{"compound": "MgCrTi(PO4)3", "space_group": "R3c", "method": "r2SCAN+U", "mean Bader basin volume (Mg) [Å³]": 5.2, "mean Bader basin volume (Cr) [Å³]": 7.5, "mean Bader basin volume (Ti) [Å³]": 6.8, "mean Bader basin volume (P) [Å³]": 2.8, "mean Bader basin volume (O) [Å³]": 15.3}
{"compound": "LaAg2F11", "space_group": "Ibam", "method": "r²SCAN", "mean Bader basin volume (Ag) [Å³]": 12.6, "mean Bader basin volume (La) [Å³]": 17.8, "mean Bader basin volume (F) [Å³]": 14.8}
{"compound": "Ag2AuTe3", "space_group": "Immm", "method": "r²SCAN", "mean Bader basin volume (Ag) [Å³]": 19.8, "mean Bader basin volume (Au) [Å³]": 22.2, "mean Bader basin volume (Te) [Å³]": 28.5}
{"compound": "Pd4Sb", "space_group": "I4/m", "method": "r²SCAN", "mean Bader basin volume (Pd) [Å³]": 15.7, "mean Bader basin volume (Sb) [Å³]": 17.0}
{"compound": "KSnPS4", "space_group": "P21/c", "method": "r²SCAN", "mean Bader basin volume (K) [Å³]": 22.8, "mean Bader basin volume (Sn) [Å³]": 25.0, "mean Bader basin volume (P) [Å³]": 9.9, "mean Bader basin volume (S) [Å³]": 32.2}
{"compound": "Mg4Rh3Ag", "space_group": "I4/mmm", "method": "r²SCAN", "mean Bader basin volume (Mg) [Å³]": 5.3, "mean Bader basin volume (Rh) [Å³]": 25.8, "mean Bader basin volume (Ag) [Å³]": 23.9}
{"compound": "C32H34N4O10", "space_group": "P-1", "method": "r2SCAN+rVV10", "mean Bader basin volume (C) [Å³]": 8.7, "mean Bader basin volume (H) [Å³]": 6.1, "mean Bader basin volume (O) [Å³]": 17.4, "mean Bader basin volume (N) [Å³]": 10.9}
{"compound": "SrNb4O11", "space_group": "P6322", "method": "r²SCAN", "mean Bader basin volume (Sr) [Å³]": 16.6, "mean Bader basin volume (Nb) [Å³]": 8.9, "mean Bader basin volume (O) [Å³]": 13.7}
{"compound": "Rb2MnSiS4", "space_group": "Fddd", "method": "r2SCAN+rVV10", "mean Bader basin volume (Rb) [Å³]": 28.6, "mean Bader basin volume (Mn) [Å³]": 14.3, "mean Bader basin volume (Si) [Å³]": 5.7, "mean Bader basin volume (S) [Å³]": 35.8}
{"compound": "Rb3VTe2Se2", "space_group": "Fmm2", "method": "r2SCAN+rVV10", "mean Bader basin volume (Rb) [Å³]": 30.3, "mean Bader basin volume (V) [Å³]": 11.9, "mean Bader basin volume (Te) [Å³]": 55.0, "mean Bader basin volume (Se) [Å³]": 44.1}
{"compound": "Sc4Ag", "space_group": "C2/m", "method": "r²SCAN", "mean Bader basin volume (Sc) [Å³]": 20.6, "mean Bader basin volume (Ag) [Å³]": 33.2}
{"compound": "BaPdIn", "space_group": "C2/m", "method": "r²SCAN", "mean Bader basin volume (Ba) [Å³]": 29.4, "mean Bader basin volume (Pd) [Å³]": 26.2, "mean Bader basin volume (In) [Å³]": 32.7}
{"compound": "C13H15N3O2S", "space_group": "P-1", "method": "r2SCAN+rVV10", "mean Bader basin volume (C) [Å³]": 9.9, "mean Bader basin volume (H) [Å³]": 6.3, "mean Bader basin volume (O) [Å³]": 17.2, "mean Bader basin volume (N) [Å³]": 15.8, "mean Bader basin volume (S) [Å³]": 5.6}
{"compound": "Tb(SO4)F·H2O", "space_group": "P21/c", "method": "r²SCAN", "mean Bader basin volume (Tb) [Å³]": 13.4, "mean Bader basin volume (H) [Å³]": 1.7, "mean Bader basin volume (S) [Å³]": 3.3, "mean Bader basin volume (O) [Å³]": 14.3, "mean Bader basin volume (F) [Å³]": 13.7}
{"compound": "TbGa3", "space_group": "P63/mmc", "method": "r²SCAN", "mean Bader basin volume (Tb) [Å³]": 17.8, "mean Bader basin volume (Ga) [Å³]": 19.6}
{"compound": "Hf2ZrNbO", "space_group": "P4/mmm", "method": "r²SCAN", "mean Bader basin volume (Hf) [Å³]": 17.9, "mean Bader basin volume (Zr) [Å³]": 16.6, "mean Bader basin volume (Nb) [Å³]": 26.2, "mean Bader basin volume (O) [Å³]": 9.8}
{"compound": "Cu5ZnAl", "space_group": "Cmcm", "method": "r²SCAN", "mean Bader basin volume (Cu) [Å³]": 13.8, "mean Bader basin volume (Zn) [Å³]": 12.8, "mean Bader basin volume (Al) [Å³]": 7.4}
{"compound": "NaSrTiF6", "space_group": "P212121", "method": "r2SCAN+U", "mean Bader basin volume (Na) [Å³]": 8.2, "mean Bader basin volume (Sr) [Å³]": 17.2, "mean Bader basin volume (Ti) [Å³]": 8.1, "mean Bader basin volume (F) [Å³]": 16.4}
{"compound": "C20H20MnN6O10", "space_group": "P-1", "method": "r2SCAN+rVV10", "mean Bader basin volume (Mn) [Å³]": 10.1, "mean Bader basin volume (C) [Å³]": 9.9, "mean Bader basin volume (O) [Å³]": 16.3, "mean Bader basin volume (N) [Å³]": 11.9, "mean Bader basin volume (H) [Å³]": 4.5}
{"compound": "InNbO3", "space_group": "R-3", "method": "r²SCAN", "mean Bader basin volume (In) [Å³]": 31.9, "mean Bader basin volume (Nb) [Å³]": 9.2, "mean Bader basin volume (O) [Å³]": 15.2}
{"compound": "Ba2InGa3", "space_group": "Cm", "method": "r²SCAN", "mean Bader basin volume (Ba) [Å³]": 28.2, "mean Bader basin volume (In) [Å³]": 30.0, "mean Bader basin volume (Ga) [Å³]": 26.4}
{"compound": "BaLaAuS3", "space_group": "Cmcm", "method": "r2SCAN+rVV10", "mean Bader basin volume (Ba) [Å³]": 26.3, "mean Bader basin volume (La) [Å³]": 20.3, "mean Bader basin volume (Au) [Å³]": 22.7, "mean Bader basin volume (S) [Å³]": 28.1}
{"compound": "CaMg5Ag2", "space_group": "Immm", "method": "r²SCAN", "mean Bader basin volume (Ca) [Å³]": 16.9, "mean Bader basin volume (Mg) [Å³]": 13.3, "mean Bader basin volume (Ag) [Å³]": 51.8}
{"compound": "Ca2ZnOsO6", "space_group": "P21/c", "method": "r²SCAN", "mean Bader basin volume (Ca) [Å³]": 11.3, "mean Bader basin volume (Zn) [Å³]": 8.5, "mean Bader basin volume (Os) [Å³]": 9.9, "mean Bader basin volume (O) [Å³]": 12.4}